Calculated properties

## reaction Rh(CH2CHCHCH2)(Cp)* → Rh(CH2CHCHCH2)* + (Cp)* on Rh(100)
harmonic transition-state theory on rev-vdW-DF2 results
remark: this method missed its lab check on barriers; it probably has a faster way to split
log10 of the reverse rate coefficient in s⁻¹ per surface site at 300 °C, for unit coverages of the reacting species: -0.1
base-10 logarithm of the reactive sticking coefficient at 300 °C: 0.0

## CH3CH2OH* → CH3CHOH* + H* on Ru(0001) with 1.9 chd per nm², 1.59 nm² cell, chd: 1,3-cyclohexadiene
harmonic transition-state theory on RPBE//rev-vdW-DF2 results
log10 of the reverse rate coefficient in s⁻¹ per surface site at 300 °C, for unit coverages of the reacting species: 6.1

## reaction Mo(C6H6)(CO)3* → Mo(cyclo[CCHCHCHCHCH])(CO)3* + H* on Mo(110)
harmonic transition-state theory on optB88-vdW//rev-vdW-DF2 results
remark: the same calculation in rev-vdW-DF2 missed its lab check on barriers; an adsorbate's ring lies on the surface, and has nearly left its metal; it probably has a faster way to split
log10 of the reverse rate coefficient in s⁻¹ per surface site at 300 °C, for unit coverages of the reacting species: 1.9